DFT results

Formula, System, Theory, Remark, B 2s share of the extra electron's orbital in the relaxed anion [%], B 2p share of the extra electron's orbital in the relaxed anion [%], O 2p share of the extra electron's orbital in the relaxed anion [%], F 2p share of the extra electron's orbital in the relaxed anion [%], Share of the extra electron's orbital in the relaxed anion that lies outside the free atoms' occupied shells [%], Root-mean-square radius of the extra electron's orbital in the relaxed anion [Å]
gaseous BOF, name: fluorooxoboron, ωB97M-V//ωB97X-D3(BJ), the ion is at best metastable, 36, 22, 14, 6, 21, 2.0